Simulation summary

| compound | space group | theory | result |
|---|---|---|---|
| Cs2TlGeCl5 | #36 | r²SCAN+rVV10 | Cs 5p electron count per atom (filled states) 6.0; band center ε_5p − E_VBM of occupied Cs states -7.29 eV; Tl 6s electron count per atom (filled states) 1.9; band center ε_6s − E_VBM of occupied Tl states -3.85 eV; Tl 6p electron count per atom (filled states) 0.8; Ge 4s electron count per atom (filled states) 1.9 |
| yttrium iron rhodium boride (Y2FeRh4B4) | #69 | DFT (r2SCAN) | imaginary part of the interband dielectric function at 3 eV 12; imaginary part of the interband dielectric function at 5 eV 8.7 |